Computed values

With r2SCAN+rVV10, we obtain for UH2Br (space group R-3m) a theoretical minimum direct band gap of 0.59 eV and a theoretical fundamental gap including spin–orbit effects of 0.31 eV.

Calculations on the (100) monoclinic Sr3AlN3 surface (space group P2_1/c) (terminated by 2 Sr over N) with r2SCAN meta-GGA (remark: The ionisation energy lies outside the usual range, so it may be wrong) yield a theoretical Eg,surf of 0.35 eV.